Formula	Symmetry	Case	Method	Remark	Result
Si	-	Cᵢ–Nᵢ pair, charge -1, Cs symmetry, local vibrational mode: the highest of 6, mainly a stretch of Si-C	DFT-r2SCAN	-	harmonic frequency 1157 cm-1; harmonic wavenumber for a supercell of 64 lattice sites with single-k-point sampling 1160 cm-1; harmonic wavenumber after ¹⁴N → ¹⁵N isotopic substitution at the defect N atom 1154 cm-1; harmonic LVM frequency (defect carbon as ¹³C instead of ¹²C) 1123 cm-1; ω_harm (²⁸Si → ³⁰Si at one Si 1.77 Å from defect C) 1155 cm-1
Mo(110) with no preadsorbed species	-	band of the antisymmetric C-H stretch of CH2 bonded to C and S (mixed with the antisymmetric C-H stretch of CH3 bonded to C; one mode per cell) at the reacting site after the step EtSH → SEt* + H* (EtSH dissociates at a bond to H), 1.1 nm² cell	DFT-PBEsol	the product may have lower forms	average bond length for the stretching mode 1.102 Å
gas-phase dissociative ionization e⁻ + Me-amd → CH3NC(CH3)N + CH3⁺ + 2 e⁻	-	parent molecule: the neutral radical of the N,N'-dimethylacetamidinato ligand	ωB97M-V//ωB97X-D3(BJ)	not checked against measurements	minimum energy thermochemically required for the reaction at 0 K 12.90 eV
normal-density amorphous SiO₂ generated by bond switching	-	reaction Si-O + NH3 → Si-NH2 + H-O of one molecule with one Si-O bond, at one 1.63 Å bond picked for a low transition state, with the attacked Si bonded to 4 O, and the leaving O to 2 Si at an angle of 131° to the bond	PBE0-D3(BJ) on r2SCAN+rVV10 geometries	not checked against measurements; the glass is a bond-switching model	reactant complex energy with respect to the isolated molecule and the empty glass -0.53 eV
amorphous Al2O3 on monolayer WSe2	-	mean line of the regular Al atoms inside the amorphous Al2O3 in a stack	r2SCAN ΔSCF on HSE06+D3(BJ) geometries	one small model of the interface	core-level Al 2p binding energy (from the valence band maximum of monolayer WSe2, calibrated to one measured line) 74.41 eV
N vacancy with added F near the interface of pseudomorphic Al0.25Ga0.75N on GaN(0001)	-	1.6 Å into the GaN from interface 1, the Ga face, (0001), of GaN against Al0.25Ga0.75N	HISS	one site in one model; the same calculation in HSE06 missed its lab check	ε(+2/0) − E_VBM, GaN 3.16 eV
Cu	Fm-3m	C-P pair (interstitial C and P on Cu's site), 108-site supercell, 3.37 Å apart, sharing 3 host neighbours, C beside 6 Cu	RPBE on rescaled r2SCAN geometries	not checked against measurements	E_bind (> 0 attractive, < 0 repulsive) -0.040 eV
fifth transition state in the aqueous cleavage of the Si-N bond of SiF3-N(SiH3)2 (a cluster model of silicon nitride) by water (helped by ethylenediamine)	-	3 further explicit waters, etchant at 1 mol/L, associative path; at this point: Si-N breaks	B3LYP-D4/C-PCM	-	Si–N(leaving group) distance 2.553 Å; modulus of the imaginary frequency ω_i 86 cm-1
gaseous W(CF3)F5	-	name: pentafluoro(trifluoromethyl)tungsten	ωB97M-V without VV10//ωB97X-D3(BJ)	-	dipole moment 0.77 D
formation of [Ga(C₂H₃N₃)(OH)(H₂O)₄]²⁺ from [Ga(H₂O)₆]³⁺ and C₂H₂N₃⁻ in aqueous solution with release of H₂O	-	ligand, in any protonation state: 1,2,4-triazole	r2SCAN-D4/SMD//B3LYP-D4 with no outer waters	the same calculation in ωB97M-V/SMD missed its lab check; the method's mean absolute error on like measurements is 8.8 log units	common logarithm of the equilibrium binding constant at 25 °C 20.0
In-Ga-Zn oxide (amorphous, 1:4:1 metal atomic ratio)	-	O atom (bonded to 1 In and 2 Ga; 2.94 Å from the defect) at an O vacancy (charge +2; the missing O was bonded to 3 Ga; nearest metals Ga at 1.8 Å, Ga at 2.1 Å, Ga at 2.3 Å, In at 2.8 Å and Ga at 3.3 Å)	HSE06 on r2SCAN geometries	such values missed their lab check; a learned potential made the glass; includes a lasting rearrangement of the glass	C_Q(¹⁷O) 6.19 MHz
clean (0001) face of Al₂O₃ in the alpha phase	-	surface Al atom (bonded to 3 O, and to F of the adsorbate; 0.3 Å above the adsorbate-free surface's top heavy atom) beside reacted WF6 (split into F4W (on Al and O) and 2 × F (on Al)), coverage 0.73 per nm²	PBEsol ΔSCF on r2SCAN+rVV10 geometries	its lab check passed, but had no case like this; other products may be lower	Al 2p3/2 BE shift from the substrate signal 0.58 eV